Calculated properties

- BaSr2InN in P4/mmm, No. 123: r²SCAN+rVV10 barium electric field gradient (V_zz) -28.6 ×10²¹ V/m², quadrupole asymmetry parameter for barium 0.04, magnitude of the Ba quadrupole coupling constant 163 MHz, frequency of the uppermost Ba NQR line 81.7 MHz, strontium electric field gradient (V_zz) -21.3 ×10²¹ V/m², quadrupole asymmetry parameter for strontium 0.15
- Y4Al5Si2 in P2/m: r2SCAN meta-GGA silicon electric field gradient (V_zz) -1.85 ×10²¹ V/m², quadrupole asymmetry parameter for silicon 0.51
- NbMn4Pt15 in P4/mmm, No. 123: r2SCAN meta-GGA niobium electric field gradient (V_zz) -0.49 ×10²¹ V/m², quadrupole asymmetry parameter for niobium 0.00, magnitude of the Nb quadrupole coupling constant 3.80 MHz, frequency of the uppermost Nb NQR line 0.634 MHz
- CaAuSb in P6_3mc, No. 186: r2SCAN meta-GGA calcium electric field gradient (V_zz) 0.37 ×10²¹ V/m², quadrupole asymmetry parameter for calcium 0.00, magnitude of the Ca quadrupole coupling constant 0.368 MHz, frequency of the uppermost Ca NQR line 0.079 MHz, antimony electric field gradient (V_zz) -13.2 ×10²¹ V/m², quadrupole asymmetry parameter for antimony 0.00
- FeGeSi30 in P1, No. 1: r2SCAN meta-GGA iron electric field gradient (V_zz) 0.46 ×10²¹ V/m², quadrupole asymmetry parameter for iron 0.78, germanium electric field gradient (V_zz) 1.60 ×10²¹ V/m², quadrupole asymmetry parameter for germanium 0.54, magnitude of the Ge quadrupole coupling constant 7.56 MHz, frequency of the uppermost Ge NQR line 1.23 MHz
- TiS2I2 in C2/m, No. 12: r²SCAN+rVV10 titanium electric field gradient (V_zz) 1.46 ×10²¹ V/m², quadrupole asymmetry parameter for titanium 0.62, magnitude of the Ti quadrupole coupling constant 8.73 MHz, frequency of the uppermost Ti NQR line 1.79 MHz, iodine electric field gradient (V_zz) -30.2 ×10²¹ V/m², quadrupole asymmetry parameter for iodine 0.75
- Cu6MgOF11 in P1, No. 1: r²SCAN+U magnesium electric field gradient (V_zz) -0.86 ×10²¹ V/m², quadrupole asymmetry parameter for magnesium 0.86, magnitude of the Mg quadrupole coupling constant 4.15 MHz, frequency of the uppermost Mg NQR line 1.12 MHz, oxygen electric field gradient (V_zz) -7.22 ×10²¹ V/m², quadrupole asymmetry parameter for oxygen 0.14
- Cs2Ac2HfS6 in C2/m, No. 12: r²SCAN+rVV10 cesium electric field gradient (V_zz) -10.9 ×10²¹ V/m², quadrupole asymmetry parameter for cesium 0.22, magnitude of the Cs quadrupole coupling constant 0.904 MHz, frequency of the uppermost Cs NQR line 0.193 MHz, actinium electric field gradient (V_zz) 19.7 ×10²¹ V/m², quadrupole asymmetry parameter for actinium 0.14
- LaScNi2Si2 in P-3m1, No. 164: r2SCAN meta-GGA lanthanum electric field gradient (V_zz) -7.63 ×10²¹ V/m², quadrupole asymmetry parameter for lanthanum 0.00, magnitude of the La quadrupole coupling constant 38.0 MHz, frequency of the uppermost La NQR line 8.14 MHz, scandium electric field gradient (V_zz) 1.71 ×10²¹ V/m², quadrupole asymmetry parameter for scandium 0.00
- TiGeMoO6 in P-31c, No. 163: r²SCAN+U titanium electric field gradient (V_zz) 2.23 ×10²¹ V/m², quadrupole asymmetry parameter for titanium 0.02, magnitude of the Ti quadrupole coupling constant 13.3 MHz, frequency of the uppermost Ti NQR line 2.86 MHz, germanium electric field gradient (V_zz) 0.64 ×10²¹ V/m², quadrupole asymmetry parameter for germanium 0.02
- LiTlNpF6 in P-31c: r²SCAN+U lithium electric field gradient (V_zz) -0.073 ×10²¹ V/m², quadrupole asymmetry parameter for lithium 0.00, magnitude of the Li quadrupole coupling constant 0.070 MHz, frequency of the uppermost Li NQR line 0.035 MHz, thallium electric field gradient (V_zz) -5.05 ×10²¹ V/m², quadrupole asymmetry parameter for thallium 0.00
- PdAg2Zn9 in P-1, No. 2: r2SCAN meta-GGA palladium electric field gradient (V_zz) -1.93 ×10²¹ V/m², quadrupole asymmetry parameter for palladium 0.85, magnitude of the Pd quadrupole coupling constant 30.8 MHz, frequency of the uppermost Pd NQR line 8.35 MHz, silver electric field gradient (V_zz) 2.02 ×10²¹ V/m², quadrupole asymmetry parameter for silver 0.74